First-principles data

With revTPSS, we obtain for CaPd₂As₃P in Imm2 (remark: doubtful: it includes the strain energy of another functional's geometry) a mixing energy relative to CaPd₂P₄ and CaPd₂As₄ in the I4/mmm structure of 13.25 meV/atom. With revTPSS, we obtain for CaPd₂AsP₃ in Imm2 (remark: doubtful: it includes the strain energy of another functional's geometry) a mixing energy relative to CaPd₂P₄ and CaPd₂As₄ in the I4/mmm structure of 17.16 meV/atom.